Computed values

| Compound | Symmetry | Functional | Average distance from the S site to its 2 nearest neighbors [Å] |
|---|---|---|---|
| CaFeOS | P21 | r2SCAN | 2.431 |